Calculated properties

[DFT-HSE06] lutetium nickel oxide (LuNi7O12) (No. 204): maximum atom-resolved spin moment = 1.096 μB
[HSE03] MnS (I-4m2): maximum atom-resolved spin moment = 4.439 μB [experimental value: MnS (α, Fm-3m): ordered moment 5 μB (for Mn, low temperature, neutron diffraction)]
[LMBJ] MgMnSe2 (P-4m2), at 1.5 GPa: maximum atom-resolved spin moment = 4.244 μB
[DFT-PBEsol] rubidium manganese oxide (Rb3MnO4) (No. 121): maximum atom-resolved spin moment = 1.588 μB
[PBEsol+SOC] Na3Li3Zn2NiO6 (No. 157): maximum atom-resolved spin moment = 1.440 μB, max. abs. orbital moment on a single atom = 0.366 μB
[DFT-HSE06] double perovskite Sr2FeMoO6 (No. 139) (remark: doubtful): maximum atom-resolved spin moment = 4.072 μB
[DFT-PBEsol] RbCrSe2O8 (No. 147), 120° spin spiral: maximum atom-resolved spin moment = 2.692 μB, energy relative to the ferromagnetically initialized state = -5.549 meV per Cr atom
[r2SCAN+rVV10] ReTe2Cl12 (No. 2), +1.2% uniaxial strain parallel to [001]: maximum atom-resolved spin moment = 2.395 μB, strain energy = 0.133 meV atom⁻¹, uniaxial normal stress (compression negative) = 0.258 GPa